DFT results

PBEsol on HSE06 geometries run on Si, carbon–zinc defect pair (C(Si)–Zn(Si)), charge 0, spin 1, about C3v symmetry, nucleus: Zn with 1 C at 2.08 Å and 3 Si at 2.55 to 2.56 Å, part of the defect, 2.55 Å from the atom with the most spin (remark: the isotropic part lacks core polarization) finished: a_iso(⁶⁷Zn) = -5.67 MHz, axial component (A∥ − A_iso)/2 of the ⁶⁷Zn hyperfine tensor = -2.83 MHz
rev-vdW-DF2//r2SCAN+rVV10 run on (100) facet of HfF4, reaction HfBr* + 3 F* → Hf vacancy + HfF3Br(g) at a top Hf atom (originally bonded to 6 F), 1.52 nm² cell (remark: not checked against measurements) finished: energy required for desorption of the etch product = 2.64 eV
PBE0-D3(BJ) run on gaseous Al(CH3CH(CH2)CH3)Br2 finished: permanent dipole moment = 2.40 D, highest occupied molecular orbital (HOMO) level = -8.05 eV, calculated H-L gap = 7.01 eV, vibrational energy at 0 K = 324.7 kJ/mol, standard-state entropy at 298 K = 442 J/(mol K)
r2SCAN on r2SCAN+rVV10 geometries run on α-cristobalite SiO2(101) with 4.9 single silanols per nm², surface O atom (bonded to Si, and to Si of the adsorbate; 0.4 Å below the adsorbate-free surface's top heavy atom) beside the adsorbed product of the step O-SiPh(OMe)2* + H2O → O-SiPh(OH)(OMe)* + MeOH (earlier: SiPh(OMe)3 binds at O-H and loses OMe as MeOH), coverage 0.61 per nm² (remark: the product may have lower forms) finished: initial-state Bader charge of O (no core hole) = -1.63 e, Bader charge of O with the core hole (hole charge included) = -0.91 e
BEEF-vdW on rescaled rev-vdW-DF2 geometries run on interstitial H impurity in the subsurface of Ru(10-15) (stepped), 1.0 H atoms/nm², most stable site 2.15 to 4.3 Å deep (remark: the same calculation in rev-vdW-DF2 missed its lab check on pure metals) finished: energy change per hydrogen atom absorbed from H2 gas (negative if energy is released) = 0.50 eV, ΔE relative to on-surface H = 0.97 eV
ωB97M-V/C-PCM//B3LYP-D4 run on attack by OH⁻(aq) on the SiON model cluster Si(OSiH3)2(NH2)-OSiH3 with rupture of the Si–O bond, 3 further explicit waters, etchant at 1 mol/L, associative path (remark: this method missed its lab check) finished: maximum Gibbs energy rise from the reactants or any minimum to a later transition state at 25 °C = 45.5 kJ/mol, log10 of the pseudo-first-order Eyring rate constant per bond in s⁻¹ at 25 °C and 1 mol/L etchant = 4.8
HSE06 on r2SCAN geometries run on a-InGaZnO4, Ga atom (bonded to 5 O; to 4 O without the defect; 3.93 Å from the defect) at interstitial H (charge -1; as a hydroxyl; nearest metals Zn at 2.4 Å, In at 2.6 Å, In at 2.6 Å, Zn at 2.8 Å and In at 3.2 Å) (remark: such values missed their lab check; a learned potential made the glass; it may ionize in a larger cell; metals trap two of the electrons, and in HSE06 such forms are almost never as stable as charge +1; includes a lasting rearrangement of the glass; the sign means little, as η is near 1) finished: ⁷¹Ga quadrupole coupling C_Q (eQV_zz/h) = -17.9 MHz
transition-state theory on rev-vdW-DF2//r2SCAN+rVV10 (no better than guessing on published processes) run on Cu(111) (clean) vs. a-SiO2 (4.1 OH nm⁻²), initial uptake of HfCl4 after the inhibitor trichloro(propyl)silane (100 Pa; a layer with a one-molecule gap in each cell wherever it stays), precursor at 10 Pa (remark: this method missed its lab check on sticking probabilities; first steps on ideal surfaces, not a film's selectivity; one patch of a glass that a learned potential made; the limits are for a further step that takes 1 s or no time; the slab has a lower form; this approach missed its lab check on selectivity; uptake on Cu(111) is rough) finished: lower bound on log10 of the ratio of uptake rates, Cu(111) to SiO2, at 150 °C = -8.7, lower bound on log10 of the ratio of uptake rates, Cu(111) to SiO2, at 250 °C = -9.8, lower bound on log10 of the ratio of uptake rates, Cu(111) to SiO2, at 350 °C = -10.1, upper limit of the common logarithm of the uptake rate on Cu(111) divided by that on SiO2, 150 °C = 0.1, upper limit of the common logarithm of the uptake rate on Cu(111) divided by that on SiO2, 250 °C = 0.4, upper limit of the common logarithm of the uptake rate on Cu(111) divided by that on SiO2, 350 °C = 0.9
transition-state theory on rev-vdW-DF2//r2SCAN+rVV10 run on bare Cu(111) surface, reaction BuSH → SBu* + H* (by S-H scission; BuSH = butanethiol), 0.88 nm² cell, gas at 10 Pa (remark: this method missed its lab check on sticking probabilities) finished: Arrhenius Ea of the reaction from the adsorbed state at 250 °C = 0.36 eV, log k (base 10, k in s⁻¹) for the surface reaction from the adsorbed state at 250 °C = 9.6, log kb (base 10, backward reaction, s⁻¹) at 250 °C = 4.4, log10 of the probability of reaction per gas-surface collision at 250 °C = -0.2
LAK on r2SCAN geometries run on amorphous oxide with a metal composition of In:Ga:Zn = 3:1:2, In atom (bonded to 6 O; to 5 O without the defect; 3.74 Å from the defect) at an O vacancy (charge 0; the missing O was bonded to 3 In and 1 Zn; nearest metals Zn at 1.6 Å, In at 1.9 Å, In at 2.5 Å, In at 2.9 Å and In at 3.1 Å) (remark: such values missed their lab check, which had only other elements; a learned potential made the glass; it may ionize in a larger cell) finished: C_Q(¹¹⁵In) = -317 MHz
DD-r2SCAN run on monoclinic HfO2 (P21/c), Os on Hf's site, net spin 3 μB at charge +1 and 2 μB at charge 0 finished: E(+/0) - E_VBM = 3.09 eV, donor ionization energy (+/0) = 3.49 eV
PBE0-D3(BJ)/SMD//B3LYP-D4 run on reaction of PO(OH)2-OSi(OH)3 (phosphosilicate glass model cluster) with HF in water to break the P–O bond, 3 further explicit waters, etchant at 1 mol/L, associative path (remark: this method missed its lab check) finished: free energy of the pre-reaction complex with respect to the isolated reactants at 25 °C = -13.6 kJ/mol, ΔG_TS1 referenced to the separate reactants (P–F bond making and H transfer, T = 25 °C) = 79.2 kJ/mol, ΔG(INT) vs. separated reactants (adduct, 25 °C) = 58.1 kJ/mol, G(TS2) − ΣG(isolated reactants) for P–O bond breaking with 2 H transfers at 25 °C = 99.4 kJ/mol, Gibbs energy ΔG of the post-reactive complex relative to the reactants at infinite separation (25 °C) = -4.0 kJ/mol
r²SCAN run on amorphous oxide with a metal composition of In:Ga:Zn = 5:1:3, In atom (bonded to 5 O; 3.89 Å from the defect) at an O vacancy holding two H (charge +2; as one H on metal and a hydroxyl; the missing O was bonded to 2 In and 1 Zn; nearest metals In at 2.0 Å, In at 2.1 Å, Zn at 2.3 Å, In at 3.2 Å and Zn at 3.3 Å) (remark: not checked against measurements; a learned potential made the glass; without the cell's charged background, about 0.2 eV higher per unit of positive charge; with the core hole its sign may differ) finished: In 1s binding energy shift without final-state effects, relative to the In average in the defect-free film = 0.15 eV, initial-state chemical shift of the In 1s XPS binding energy from the same atom's defect-free value = 0.09 eV
BEEF-vdW on rescaled rev-vdW-DF2 geometries run on Zn-doped stepped Rh(211) (one dopant atom on the Rh site 0.7 Å below the surface) (remark: the same calculation in rev-vdW-DF2 missed its lab check on pure metals) finished: Zn-for-Rh substitution energy vs. solid zinc and rhodium = -1.13 eV, impurity segregation energy, E(this site) − E(same site type 4.5 Å deep) = -0.72 eV
r²SCAN run on amorphous oxide with a metal composition of In:Ga:Zn = 1:1:4, O atom (bonded to 1 In and 3 Zn; 3.91 Å from the defect) at an O vacancy (charge +2; the missing O was bonded to 1 In and 3 Zn; nearest metals Zn at 1.9 Å, Zn at 2.1 Å, In at 2.2 Å, Zn at 2.5 Å and Zn at 3.6 Å) (remark: not checked against measurements; a learned potential made the glass; without the cell's charged background, about 0.2 eV higher per unit of positive charge; with the core hole its sign may differ) finished: O 1s binding energy shift without final-state effects, relative to the O average in the defect-free film = 0.23 eV, initial-state chemical shift of the O 1s XPS binding energy from the same atom's defect-free value = 0.16 eV
rev-vdW-DF2 run on δ-Ni2Si(100) slab in which one Ni atom 4.4 Å below the Ni-terminated surface is replaced by Pt, axes b < a < c (remark: this method missed its lab check on pure metals; the clean slab may be magnetic) finished: substitution energy ΔE_sub (Pt source: solid Pt, Ni sink: bulk ferromagnetic Ni) = 0.01 eV
rev-vdW-DF2 run on a 6-atom Au cluster on bare Ge(100), with buckled dimers (p(2×2)), lowest form found, unreacted with the surface (remark: the same calculation in r2SCAN+rVV10 missed its lab check; may include a change of the surface itself; rests on an intact structure that is metastable against reacting with the surface) finished: energy gain per atom on clustering of isolated adatoms (positive if clustering is favourable) = 0.37 eV
r2SCAN+rVV10 run on Ga-substituted Al0.75Sc0.25N in the rocksalt structure (Ga cation-site fraction 8.33%), stress-free, one quasi-random Al32Sc12Ga4N48 cell finished: average Bader charge of Al = 2.53 e, average Bader charge of Sc = 1.90 e, average Bader charge of Ga = 1.73 e, average Bader charge of N = -2.30 e
HSE06 ΔSCF run on nitrided SiO2 on Si(001), Si atom (bonded to 3 O at 1.61 to 1.63 Å and 1 Se at 2.22 Å; bonded to the added Se; 1.7 Å into the amorphous SiO2 from the interface) at an N dangling bond (backed by two Si) with Se in place of the N (charge 0; 2.1 Å into the amorphous SiO2 from the interface) in a stack (remark: atoms' shifts narrowly missed their lab check; one small model of the interface; the frozen core made Si's shifts 12% too large in test molecules; includes this model's interface dipole) finished: Si 2p binding energy minus its mean over interior atoms of the silicon without the defect = 3.35 eV
optB88-vdW//rev-vdW-DF2 run on reaction H2* + F* → HF* + H* on Ru/Si-terminated CsCl-type RuSi(110) (remark: not checked against measurements) finished: reaction energy E_rxn, non-interacting separate adsorbates = 0.87 eV
r2SCAN+rVV10 run on amorphous Al2O3 surface with an OH density of 7.2 nm⁻², reaction HfCp(OMe)3 → Hf(C5H5)(OMe)2* + OMe* (HfCp(OMe)3 = (cyclopentadienyl)trimethoxohafnium), 1.11 nm² cell (remark: this method missed its lab check on barriers; a lower path may exist; crowded by its periodic images; one patch of a glass that a learned potential made; the slab has a lower form) finished: activation energy from the adsorbed state = 0.52 eV, ΔETS (vs. separated reactants) = -1.50 eV
r2SCAN ΔSCF on r2SCAN+rVV10 geometries run on β-Si3N4(0001) slab terminated by 6.0 NH2 and 6.0 NH per square nanometer of surface, N atom (in F4H2NW; bonded to 2 H and W) of the adsorbed product of the step N-WF5* + NH3 → N-WF4(NH2)* + HF (earlier: WF6 binds at N-H and loses F as HF), coverage 0.67 per nm² (remark: its lab check passed, but had no case like this; the product may have lower forms) finished: BE(N 1s) relative to E_vac of the surface prior to adsorption (single-line experimental calibration) = 402.07 eV, N 1s chemical shift referenced to the substrate's own N 1s line = 1.65 eV, N 1s BE shift from the substrate line (initial-state part only) = 1.08 eV, N 1s final-state shift vs. the substrate line = 0.57 eV
RPBE//rev-vdW-DF2 run on AlCl* → Al* + Cl* on Mo(111) finished: transition-state energy relative to the adsorbed reactant = 0.07 eV, TS energy vs. gas-phase reactant = -2.98 eV
CCSD(T)//PBE0-D3(BJ) run on the gas-phase reaction Al(C2H5)2(CH3O) → AlH(C2H5)(CH3O) + C2H4 (remark: the same calculation in ωB97M-V missed its lab check) finished: reaction enthalpy at 298 K = 114.7 kJ/mol